First-principles data

ZnNiHf (P-62m) by r²SCAN => mean Hf Bader volume 14.0 Å^3, mean Ni Bader volume 16.3 Å^3, mean Zn Bader volume 14.8 Å^3
Zn12Ni5Ba2 (R-3m) by r²SCAN => mean Ba Bader volume 24.6 Å^3, mean Ni Bader volume 13.6 Å^3, mean Zn Bader volume 15.6 Å^3
TlCs4SbCl12 (I4_1/amd) by r²SCAN+rVV10 => mean Cs Bader volume 35.9 Å^3, mean Tl Bader volume 17.3 Å^3, mean Sb Bader volume 12.2 Å^3, mean Cl Bader volume 31.1 Å^3
CuCs3Cl4 (Pmn2_1) by r²SCAN+rVV10 => mean Cs Bader volume 38.7 Å^3, mean Cu Bader volume 15.7 Å^3, mean Cl Bader volume 36.1 Å^3
ordered In0.375Ga0.625 (P4/mmm) by r²SCAN => mean In Bader volume 24.9 Å^3, mean Ga Bader volume 18.8 Å^3
AlZnYGe2 (P3m1) by r²SCAN => mean Y Bader volume 16.1 Å^3, mean Zn Bader volume 16.1 Å^3, mean Al Bader volume 9.0 Å^3, mean Ge Bader volume 30.5 Å^3
Sc2CaSe4 (P2/m) by r²SCAN+rVV10 => mean Ca Bader volume 13.6 Å^3, mean Sc Bader volume 10.7 Å^3, mean Se Bader volume 35.0 Å^3
Al3RhMg3Si2 (P-62m) by r²SCAN => mean Mg Bader volume 6.1 Å^3, mean Rh Bader volume 36.0 Å^3, mean Al Bader volume 9.5 Å^3, mean Si Bader volume 34.8 Å^3
ordered Hf0.25Zr0.5Ti0.25 (I-4m2) by r²SCAN => mean Hf Bader volume 26.3 Å^3, mean Zr Bader volume 21.7 Å^3, mean Ti Bader volume 16.9 Å^3
Ga2RhZr2 (P4/mbm) by r²SCAN => mean Zr Bader volume 15.0 Å^3, mean Rh Bader volume 22.7 Å^3, mean Ga Bader volume 17.7 Å^3
CoPbRb2F6 (C2/m) by r²SCAN+U => mean Rb Bader volume 25.5 Å^3, mean Pb Bader volume 20.5 Å^3, mean Co Bader volume 9.1 Å^3, mean F Bader volume 15.6 Å^3
Pu2NiCsS4 (Cmcm) by r²SCAN => mean Cs Bader volume 33.7 Å^3, mean Ni Bader volume 13.3 Å^3, mean Pu Bader volume 20.9 Å^3, mean S Bader volume 27.8 Å^3
SrCs2P4O12 (I-4) by r²SCAN => mean Cs Bader volume 33.0 Å^3, mean Sr Bader volume 17.4 Å^3, mean P Bader volume 3.0 Å^3, mean O Bader volume 17.0 Å^3
PtPd8Sb2 (C2/m) by r²SCAN => mean Pd Bader volume 15.8 Å^3, mean Pt Bader volume 18.1 Å^3, mean Sb Bader volume 16.9 Å^3
AlTe2 (C2/m) by r²SCAN+rVV10 => mean Al Bader volume 8.7 Å^3, mean Te Bader volume 41.4 Å^3
Np2RbCs3Se6 (C2/m) by r²SCAN+rVV10 => mean Cs Bader volume 39.6 Å^3, mean Rb Bader volume 27.7 Å^3, mean Np Bader volume 21.1 Å^3, mean Se Bader volume 39.1 Å^3